Computed values

[PBEsol] monoclinic ruthenium platinum palladium silicide Ru3PtPd2Si3 (space group Pm), Zn substituting for Pt, 1 of 4 replaced: density of states within about 0.4 eV of the Fermi level = 0.705 states/eV per atom
[r2SCAN] monoclinic lanthanum cobalt carbide LaCoC (space group P21/c): density of states within about 0.4 eV of the Fermi level = 0.466 states/eV per atom
[r2SCAN+SOC] TaCr2 (space group Fd-3m): density of states within about 0.4 eV of the Fermi level = 0.939 states/eV per atom
[PBEsol] orthorhombic magnesium cobalt oxide MgCo2O3 (space group Immm) (remark: not the ground state): density of states within about 0.4 eV of the Fermi level = 0.906 states/eV per atom, largest spin moment on one atom = 2.554 μB
[r2SCAN+rVV10] D022 Al3Ta (space group I4/mmm), Ni substituting for Ta, 1 of 9 replaced: density of states within about 0.4 eV of the Fermi level = 0.197 states/eV per atom
[HISS] Sc3Si2 (space group P4/mbm), Al substituting for Si, 1 in 12: density of states within about 0.4 eV of the Fermi level = 0.548 states/eV per atom
[r2SCAN] tetragonal intermetallic V8Zn (space group I4/mmm), neutral vanadium vacancy (next to 13 V and 1 Zn), cell size N_atoms = 27: density of states within about 0.4 eV of the Fermi level = 1.183 states/eV per atom
[PBEsol] La8CuSn2 (space group P-1): density of states within about 0.4 eV of the Fermi level = 1.187 states/eV per atom
[r2SCAN] monoclinic intermetallic MgY3Ni8 (space group Cm): density of states within about 0.4 eV of the Fermi level = 0.759 states/eV per atom
[r2SCAN+SOC] Sr2AgCu3P4 (space group P-4m2): density of states within about 0.4 eV of the Fermi level = 0.339 states/eV per atom
[rMS-RPBEl] tetragonal intermetallic Pd9ZnBi2 (space group P4/mmm), neutral Pd-on-Bi antisite defect, cell size N_atoms = 24: density of states within about 0.4 eV of the Fermi level = 0.791 states/eV per atom
[r2SCAN+D3(BJ)] trigonal PtSnSSe3 (space group P3m1): density of states within about 0.4 eV of the Fermi level = 0.060 states/eV per atom
[r2SCAN-L] orthorhombic Nb2CN (space group Cmc21), S substituting for N, 1 of 8 replaced: density of states within about 0.4 eV of the Fermi level = 0.510 states/eV per atom
[HSE06] tetragonal intermetallic CuZn2Al (space group I4/mmm), neutral Cu vacancy, cell size N_atoms = 36: density of states within about 0.4 eV of the Fermi level = 0.272 states/eV per atom
[PBEsol] orthorhombic intermetallic Cr3Au5 (space group Cmmm) (remark: not the ground state): density of states within about 0.4 eV of the Fermi level = 0.835 states/eV per atom, spin polarisation near the Fermi level = 42.06 %, largest spin moment on one atom = 3.684 μB
[SCAN+rVV10] PtNiAl3 (space group P3m1): density of states within about 0.4 eV of the Fermi level = 0.228 states/eV per atom